compound; system; method; remark; result
substitutional antimony on an ruthenium site in a-Ru50Ti50; site average; PBEsol on r²SCAN geometries; "not checked against measurements; a learned potential made the glass"; substitution energy (against bulk Sb and bulk Ru) -0.01 eV
Sn in place of one Si atom 0.5 Å below the Si/Ti-terminated C54-TiSi2(131) surface; axes a < b < c; BEEF-vdW on rescaled rev-vdW-DF2 geometries; the same calculation in rev-vdW-DF2 missed its lab check on pure metals; "substitution energy (Sn taken from solid α-Sn, Si returned to solid Si) 0.46 eV; segregation energy (from the like site 4.6 Å deep, negative if this site is favored) -1.05 eV"
Mg on W's site in amorphous W4N; mean over sites; PBEsol on r²SCAN geometries; "not checked against measurements; a learned potential made the glass"; substitution energy (against bulk Mg and bulk W) 0.81 eV
Nb substituting for one Ni atom at a depth of 2.1 Å in Al/Ni-terminated NiAl(110); -; r²SCAN+rVV10 on rescaled rev-vdW-DF2 geometries; the same calculation in rev-vdW-DF2 missed its lab check on pure metals; "substitution energy (Nb taken from solid Nb, Ni returned to ferromagnetic solid Ni) 2.40 eV; segregation energy (from the like site 4.2 Å deep, negative if this site is favored) -0.08 eV"
Ru in place of one Si atom 5.0 Å below the Ni/Si-terminated NiSi(010) surface; axes b < a < c; rev-vdW-DF2; this method missed its lab check on pure metals; substitution energy (Ru taken from solid Ru, Si returned to solid Si) 2.76 eV
scandium substituted for one silicon atom 0.4 Å beneath the scandium-terminated (010) surface of ScSi; axis convention c < a < b; RPBE on rescaled rev-vdW-DF2 geometries; "the same calculation in rev-vdW-DF2 missed its lab check on pure metals; run without spin, though it may be magnetic"; substitution energy (Sc taken from solid Sc, Si returned to solid Si) 2.55 eV
substitutional Pd atom in the topmost atomic layer of the stepped Ru(10-15) surface; -; RPBE on rescaled rev-vdW-DF2 geometries; the same calculation in rev-vdW-DF2 missed its lab check on pure metals; "substitution energy (Pd taken from solid Pd, Ru returned to solid Ru) -0.63 eV; segregation energy (from the like site 3.9 Å deep, negative if this site is favored) -1.14 eV"
Si-terminated IrSi(011) slab with one Ir atom substituted for Si in its uppermost atomic plane; lattice parameters b < a < c; BEEF-vdW on rescaled rev-vdW-DF2 geometries; the same calculation in rev-vdW-DF2 missed its lab check on pure metals; substitution energy (Ir taken from solid Ir, Si returned to solid Si) 2.43 eV
substitutional In at the Co site 3.8 Å below the Co/Si-terminated CoSi2(110) surface; -; r²SCAN+rVV10 on rescaled rev-vdW-DF2 geometries; the same calculation in rev-vdW-DF2 missed its lab check on pure metals; substitution energy (In taken from gaseous InH3 minus 3/2 H2, Co returned to ferromagnetic solid Co) 1.76 eV
single H-for-Pt substitution 1.0 Å under the terminating Si plane of PtSi(011); b shortest, a intermediate, c longest axis, H at the side of the vacancy, vacancy formation counted; BEEF-vdW on rescaled rev-vdW-DF2 geometries; "the same calculation in rev-vdW-DF2 missed its lab check on pure metals; metastable, as the impurity lies lower away from the site"; "substitution energy (H taken from gaseous ½ H2, Pt returned to solid Pt) 1.94 eV; segregation energy (from the like site 4.0 Å deep, negative if this site is favored) -0.41 eV"
Pd in place of one Ti atom 2.2 Å below the Ti(0001) surface; -; BEEF-vdW on rescaled rev-vdW-DF2 geometries; "the same calculation in rev-vdW-DF2 missed its lab check on pure metals; magnetic, but relaxed without spin"; "substitution energy (Pd taken from solid Pd, Ti returned to solid Ti) -0.50 eV; segregation energy (from the like site 4.5 Å deep, negative if this site is favored) 0.36 eV"
Rh substituting for one Mo atom at a depth of 0.7 Å in Mo(111); -; rev-vdW-DF2; this method missed its lab check on pure metals; "substitution energy (Rh taken from solid Rh, Mo returned to solid Mo) -0.16 eV; segregation energy (from the like site 5.2 Å deep, negative if this site is favored) -0.78 eV"
substitutional Mo at a top-layer Si site of the Si/Ti-terminated TiSi(210) surface; axes labelled so that b < c < a; r²SCAN+rVV10 on rescaled rev-vdW-DF2 geometries; the same calculation in rev-vdW-DF2 missed its lab check on pure metals; "substitution energy (Mo taken from solid Mo, Si returned to solid Si) 3.08 eV; segregation energy (from the like site 5.0 Å deep, negative if this site is favored) 0.08 eV"
N-terminated (10-11) surface of epsilon-phase TaN containing one Pd-on-Ta point defect at a depth of 0.9 Å; -; BEEF-vdW on rescaled rev-vdW-DF2 geometries; "the same calculation in rev-vdW-DF2 missed its lab check on pure metals; a host atom moved far off its site"; "substitution energy (Pd taken from solid Pd, Ta returned to solid Ta) 1.77 eV; segregation energy (from the like site 3.3 Å deep, negative if this site is favored) -1.79 eV"
Ir substituting for one Rh atom at a depth of 2.3 Å in Al/Rh-terminated RhAl(110); -; r²SCAN+rVV10 on rescaled rev-vdW-DF2 geometries; the same calculation in rev-vdW-DF2 missed its lab check on pure metals; substitution energy (Ir taken from solid Ir, Rh returned to solid Rh) 0.24 eV
Ga substituting for one Ti atom at a depth of 0.2 Å in Si/Ti-terminated Ti5Si3(0001); -; r²SCAN+rVV10 on rescaled rev-vdW-DF2 geometries; "the same calculation in rev-vdW-DF2 missed its lab check on pure metals; the slab may have a lower magnetic state"; "substitution energy (Ga taken from gaseous GaH3 minus 3/2 H2, Ti returned to solid Ti) -1.27 eV; segregation energy (from the like site 5.1 Å deep, negative if this site is favored) -1.65 eV"
substitutional lanthanum on an nickel site in a-Ni60Nb40; site average; RPBE on r²SCAN geometries; "not checked against measurements; a learned potential made the glass; only 2 sites gave a value"; substitution energy (against bulk La and bulk Ni) 2.50 eV
substitutional Ru at the Mo site 4.6 Å below the Mo/Si-terminated (110) surface of tetragonal MoSi2; -; RPBE on rescaled rev-vdW-DF2 geometries; the same calculation in rev-vdW-DF2 missed its lab check on pure metals; substitution energy (Ru taken from solid Ru, Mo returned to solid Mo) 0.37 eV
Pd substituting for one Al atom at a depth of 2.4 Å in Al(111); -; rev-vdW-DF2; this method missed its lab check on pure metals; "substitution energy (Pd taken from solid Pd, Al returned to solid Al) -1.39 eV; segregation energy (from the like site 4.7 Å deep, negative if this site is favored) 0.06 eV"
substitutional bismuth on an molybdenum site in a-MoN; site average; PBEsol on r²SCAN geometries; "not checked against measurements; a learned potential made the glass"; substitution energy (against bulk Bi and bulk Mo) 4.18 eV
Nb substituting for one Pd atom at a depth of 2.3 Å in Pd(111); -; r²SCAN+rVV10 on rescaled rev-vdW-DF2 geometries; the same calculation in rev-vdW-DF2 missed its lab check on pure metals; "substitution energy (Nb taken from solid Nb, Pd returned to solid Pd) -3.28 eV; segregation energy (from the like site 4.5 Å deep, negative if this site is favored) -0.29 eV"
substitutional palladium on an tantalum site in a-Ta50C25N25; site average; r²SCAN; "not checked against measurements; a learned potential made the glass"; substitution energy (against bulk Pd and bulk Ta) 1.59 eV
I in place of one Al atom in the top plane of the Al/Ru-terminated RuAl(110) surface; I relaxes off the site; BEEF-vdW on rescaled rev-vdW-DF2 geometries; the same calculation in rev-vdW-DF2 missed its lab check on pure metals; "substitution energy (I taken from gaseous HI minus ½ H2, Al returned to solid Al) 0.41 eV; segregation energy (from the like site 4.2 Å deep, negative if this site is favored) -2.95 eV"
TiN(100) with Ni in place of one Ti atom 4.2 Å below the surface; -; r²SCAN+rVV10 on rescaled rev-vdW-DF2 geometries; the same calculation in rev-vdW-DF2 missed its lab check on pure metals; substitution energy (Ni taken from ferromagnetic solid Ni, Ti returned to solid Ti) 4.50 eV